tetragonal Ba2MoZnN (P4/mmm, No. 123) was studied in DFT-PBEsol (remark: doubtful: the result may have an error that comes from the set-up or the analysis), where its largest spin moment on one atom equals 0.829 μB.